Calculated properties

NbPd3(001) on Cu3NbSe4(100)
functional: r2SCAN+rVV10
remark: this method failed a lab check: work of separation
interfacial work of separation: 1.86 J/m^2

TiIr3(100) on cubic CdSe(100)
functional: r2SCAN+rVV10
smallest cross-interface atomic separation: 2.49 angstrom
interface dipole: 1.06 eV

bilayer with PtO2 on top of SnS2
functional: r2SCAN+rVV10 with HSE06 band edges
conduction band offset ΔEc (positive if lower in SnS2): 0.190 eV

Al(111) on CoSi2(111)
functional: r2SCAN+rVV10
interfacial work of separation: 2.20 J/m^2
smallest cross-interface atomic separation: 2.45 angstrom
contact potential difference V_CPD: -1.07 eV

Na(100) on LaCu2(10-11)
functional: r2SCAN+rVV10
interfacial work of separation: 0.875 J/m^2
smallest cross-interface atomic separation: 2.79 angstrom
contact potential difference V_CPD: -0.507 eV

BAs(001) with an YSi overlayer
functional: r2SCAN with HSE06 band edges
remark: this method failed a lab check: a barrier's change between two contacts on one III–V crystal; this method failed a lab check: a barrier's change between two nitrides or other such compounds on Si or Ge
ΦBn: 0.985 eV
ΦBp: 0.776 eV

hexagonal NbN(10-10) on TiC(100)
functional: r2SCAN+rVV10
interfacial work of separation: 1.03 J/m^2
smallest cross-interface atomic separation: 1.41 angstrom
contact potential difference V_CPD: 1.07 eV

TiN(100) on SrTiO3(100)
functional: r2SCAN+rVV10
remark: this method failed a lab check: work of separation
interfacial work of separation: 1.57 J/m^2

CdS(000-1) with a Cr3Si overlayer
functional: r2SCAN with HSE06 band edges
remark: this method failed a lab check: a barrier's change between two contacts on one III–V crystal; this method failed a lab check: a barrier's change between two nitrides or other such compounds on Si or Ge
ΦBn: 0.0745 eV
ΦBp: 2.09 eV

thortveitite-type calcium pyroarsenate (C2/m)
functional: HSE06 with spin-orbit coupling where it matters, averaged at 300 K, over all directions
direction-averaged hole mass from HSE06: 3.03 mₑ

Ti(0001)/YOF(0001) (rhombohedral oxyfluoride type) interface
functional: r2SCAN+rVV10
remark: this method failed a lab check: a work of adhesion's change between two substrates
interfacial work of separation: 1.03 J/m^2
work of adhesion (capped at twice the metal surface energy): 1.03 J/m^2
contact angle θ: 125 deg

Cu(111) on BaAu2O4(110)
functional: r2SCAN+rVV10
remark: this method failed a lab check: work of separation
interfacial work of separation: 2.02 J/m^2

chalcopyrite MgSiAs2 (I-42d)
functional: HSE06 with spin-orbit coupling where it matters, averaged at 300 K, over all directions
direction-averaged hole mass from HSE06: 0.37 mₑ

Pd7Se2(001) on PtCoO2(0001), fit 4
functional: r2SCAN+rVV10
interfacial work of separation: 3.85 J/m^2
smallest cross-interface atomic separation: 2.36 angstrom
contact potential difference V_CPD: -0.348 eV

Mn4FeGa3 intermetallic (P-31m)
functional: DFT-r2SCAN
calculated E_gap: 0.00 eV

HfSiO4(110) on MnF2(101)
functional: r2SCAN+rVV10
interfacial work of separation: 1.24 J/m^2
smallest cross-interface atomic separation: 1.97 angstrom
interface dipole: 1.67 eV